[r2SCAN] melt-quenched amorphous InGaZnO4 (quench rate 3 K/ps), In atom (bonded to 5 O; to 6 O without the defect; 2.98 Å from the defect) at an O vacancy holding one H (charge +1; as H on metal; the missing O was bonded to 1 In, 1 Ga and 2 Zn; nearest metals Zn at 1.7 Å, Zn at 1.8 Å, Ga at 2.1 Å, In at 3.0 Å and Zn at 3.2 Å) (remark: such values missed their lab check, which had only other elements; a learned potential made the glass; includes a lasting rearrangement of the glass): ¹¹⁵In C_Q = -307 MHz, EFG tensor asymmetry = 0.70